LDA predicts that YPdAu2 [Pmmn, No. 59] has a magnetic moment of 0.00 μB per atom.
HSE06 gives SrAlSiN3 [Pmc2_1, No. 26] a calculated band gap of 4.53 eV.
r2SCAN predicts that Li2CaTiO4 [I-42m, No. 121] has a magnetic moment of 0.00 μB per atom.
r2SCAN predicts that NiRh3Zn4 [P4/mmm, No. 123] has a formation energy of -0.40 eV per atom.
r2SCAN predicts that YCo3Ni2 (10-10) [P6/mmm, No. 191] (remark: on the YCo side of (10−10), next to Co and Y) has an energy of CH4's fragments side by side in r2SCAN of -0.87 eV.
r2SCAN predicts that Ru2TiSi (110) [Fm-3m, No. 225] has a work function of 4.36 eV.
an optimally tuned hybrid (PBE-based, with a spin-orbit correction) predicts that ZnBeSe2 [I-42d, No. 122] has a calculated excess of the least direct gap over the band gap, by the optimally tuned hybrid of 0.00 eV.
r2SCAN predicts that a neutral Mg vacancy in MgCd2Te3 [Cc] (Mg-rich) has a formation energy of 4.04 eV.
r2SCAN gives Cu3Ag4 [I4/mmm] a shear modulus of 33 GPa and a Young's modulus of 91 GPa.
r2SCAN gives ThPd [Pnma] a magnetic moment of 0.00 μB per atom.
r2SCAN gives Zr3Zn2O (100) [P4_132, No. 213] a work function of 3.62 eV.
r2SCAN predicts that Ti5Si4 (101) [P4_12_12, No. 92] has a surface energy of 2.09 J/m².